DFT results

BaCu$_2$InS$_4$ (I$\bar{4}$2m), neutral vacancy on the Ba sublattice ($\mathrm{V_{Ba}}$), cell size N$_{atoms}$ = 32; LDA (remark: doubtful: the average over energy may be far from the value at the Fermi level itself, and can even change the other way); density of states within about 0.4 eV of the Fermi energy 0.534 states/eV per atom
TaVAl$_6$ (P4/mmm), Ge-for-Al substitution ($\mathrm{Ge_{Al}}$) (next to 8 Al and 4 V), 4.17% Ge-doped; HSE06; density of states within about 0.4 eV of the Fermi energy 0.134 states/eV per atom